Simulation summary

crystal, symmetry, method, atomic volume [Å³ per atom]
tetragonal YSiB, I4₁md, r2SCAN, 15.0